Within r2SCAN+U, garnet-type Mn₃Al₂Ge₃O₁₂ is found to have a volume of 10.5 Å³/atom.
Within evGW0, InAl₂N₃ (No. 36) is found to have a theoretical band gap of 3.55 eV.
Within AFQMC on cohesion (with the RPA's size correction), alpha-quartz GeO₂ is found to have an AFQMC cohesive energy of 5.00 eV per atom and a correlation fraction of the cohesive energy (E_coh^corr/E_coh) of 41 %. Experiment gives it a cohesive energy of 4.9094 eV per atom (hexagonal, 0 K).
As4S5 (P21/m) was studied in r2SCAN+rVV10, where its theoretical band gap equals 1.92 eV.
Within spin-polarised G0W0@r2SCAN, CdVO₃ (No. 62) (start: r²SCAN) is found to have a lowest empty d level relative to the conduction band minimum (G0W0 on top of r²SCAN) of 0.08 eV.
Within DFT (PBEsol), the (103) surface of YFe₂Si₂ (No. 139) (NM calculation) is found to have a surface energy γ of 2.11 J/m^2.
Ca₅Si₂N₆ (No. 12) was studied in DFT (r2SCAN), where its B_0 equals 104 GPa.
gamma-MoC was studied in hybrid DFT (HSE06), where its B (HSE06) equals 392 GPa, its elastic shear modulus μ at the HSE06 level equals 276 GPa and its Young's modulus calculated with HSE06 equals 670 GPa.
Within DFT (r2SCAN), SrLaO₂(O₂) (No. 8) is found to have a formation energy per atom of -2.53 eV per atom.
Within DFT (r2SCAN), Na₂BaCuV₂O₈ (No. 15) is found to have a net magnetization of 0.00 μB per atom.
Within the RPA on formation and cohesion (on r2SCAN's orbitals), NiAs-type IrSb is found to have a cohesive energy in the random-phase approximation of 5.23 eV per atom and a formation energy in the random phase approximation of -0.24 eV per atom.
Mg₄VO₅ (No. 139) was studied in r2SCAN+U, where its volume equals 9.5 Å³/atom.